[DFT (PBEsol)] PbSn3Au2Sr3 (P1, no. 1), Cm order with 67% unlike pairs: computed band gap = 0.00 eV
[hybrid DFT (HSE06)] Sc2Ca2O5 (C2/m, no. 12): computed band gap = 5.08 eV
[HISS] InFeGaF6 (C2), spins up-up-down-down: maximum spin magnetic moment on a single atom = 3.504 Bohr magnetons, relative energy ΔE (FM start = 0) = -0.075 meV per Fe atom
[hybrid DFT (HSE06)] Cd4AtI7 (Cm, no. 8) (remark: doubtful): m_e* = 0.43 m_e
[DFT (PBEsol)] ordered Hf0.5Ti0.5NbSi4 (P2, no. 3): DOS within ~0.4 eV of E_F = 0.274 states/eV per atom
[DFT (PBEsol)] B2PAs (P3m1, no. 156), -1.2% biaxial strain in the (0001) plane: strain energy per atom = 5.040 meV per atom, mean biaxial stress (tension positive) = -5.392 GPa
[PET-MAD-S 1.6 (machine-learned potential)] Ti4Mg3CaN8 (P1, no. 1): B_0 = 121 GPa
[rVV10] C5H7N11O6 (P-1, no. 2): m_e* = 4.31 m_e
[LAK] WZr2Si2 (P4/mbm, no. 127), +1.6% biaxial strain in the (001) plane: reflectivity R(λ = 589 nm) = 49.94 %, index of refraction at 589 nm = 3.420, extinction coefficient κ (λ = 589 nm) = 2.791, index of refraction at 193 nm = 2.322, extinction coefficient κ (λ = 193 nm) = 2.140
[SevenNet-l3i5 (machine-learned potential)] MnPt (P4/mmm, no. 123), +1.5% uniaxial strain along [100]: strain energy per atom = 0.591 meV per atom, longitudinal stress in uniaxial tension (+) or compression (−) = 0.789 GPa
[r2SCAN-L] ordered Sb2Se0.5Te2.5 (Imm2, no. 44), at 3 GPa: average volume per atom = 29.4 Å³/atom
[hybrid DFT (HSE06)] BaYFe4P4 (P4/mmm), at 3 GPa: average volume per atom = 15.1 Å³/atom
[r2SCAN+rVV10] Rh4NiAl5 (P4/mmm): DOS within ~0.2 eV of E_F = 0.342 states/eV per atom
[hybrid DFT (HSE06)] okayamalite (Ca2B2SiO7): computed direct gap E_g,dir = 7.841 eV
[DFT (PBEsol)] Cu2MgSiS2Se2 (C2, no. 5): B_0 = 76 GPa
[DFT (PBEsol)] PbInYCl6 (P312, no. 149): m_e* = 1.05 m_e